Q: What does PET-OMAD-S (machine-learned potential) give for orthorhombic V$_{2}$Rh$_{3}$ (Immm) (at 12 GPa) (remark: without LO-TO splitting)?
A: The maximum zone-center phonon frequency (no LO-TO splitting) is 262 cm-1.

Task: estimate the rVV10 result for Ga7AlS8 (P3m1) (remark: without LO-TO splitting).
Answer: maximum zone-center phonon frequency (no LO-TO splitting) 436 cm-1

Q: What does r2SCAN give for monoclinic Te$_{3}$SeO$_{8}$ (C2) (at 2 GPa) (remark: without LO-TO splitting)?
A: The maximum zone-center phonon frequency (no LO-TO splitting) is 813 cm-1.

Task: estimate the PET-OMat-S (machine-learned potential) result for hexagonal MoTaC$_{2}$ (P6$_{3}$/mmc) (remark: without LO-TO splitting).
Answer: maximum zone-center phonon frequency (no LO-TO splitting) 678 cm-1

Task: estimate the PBEsol result for rhombohedral TiCrC$_{2}$ (R3m) (remark: without LO-TO splitting).
Answer: maximum zone-center phonon frequency (no LO-TO splitting) 735 cm-1

Q: What does PET-MAD-S 1.6 (machine-learned potential) give for AlBN2 (P-4m2) (-0.75% biaxial strain in the (110) plane) (remark: without LO-TO splitting)?
A: The maximum zone-center phonon frequency (no LO-TO splitting) is 970 cm-1.

Task: estimate the r2SCAN result for Pb3MgSe2Te2 (R3m) (+2% biaxial strain in the (10-10) plane) (remark: without LO-TO splitting).
Answer: maximum zone-center phonon frequency (no LO-TO splitting) 212 cm-1

Task: estimate the r2SCAN result for trigonal In$_{2}$GaAl$_{3}$P$_{6}$ (P3m1) (remark: without LO-TO splitting).
Answer: maximum zone-center phonon frequency (no LO-TO splitting) 461 cm-1

Q: What does r2SCAN give for tetragonal NaCa$_{3}$Zn$_{2}$ (P4mm) (on the lattice of SrCa3Zn2) (remark: without LO-TO splitting)?
A: The maximum zone-center phonon frequency (no LO-TO splitting) is 157 cm-1.

Q: What does r2SCAN give for trigonal ordered InP$_{0.75}$Sb$_{0.25}$ (P3m1) (remark: without LO-TO splitting)?
A: The maximum zone-center phonon frequency (no LO-TO splitting) is 324 cm-1.

Q: What does r2SCAN+rVV10 give for orthorhombic GeClBr (Pnma) (remark: without LO-TO splitting)?
A: The maximum zone-center phonon frequency (no LO-TO splitting) is 302 cm-1.

Q: What does r2SCAN+rVV10 give for monoclinic Ge$_{2}$TeSe$_{4}$S$_{2}$ (C2) (-3% uniaxial strain along [010]) (remark: without LO-TO splitting)?
A: The maximum zone-center phonon frequency (no LO-TO splitting) is 326 cm-1.